HSE06 with r2SCAN's spin-orbit shift gives monolayer MoSi2N4 stacked on monolayer PbFI a theoretical band gap of PbFI of 2.77 eV and a theoretical band gap of MoSi2N4 of 2.40 eV.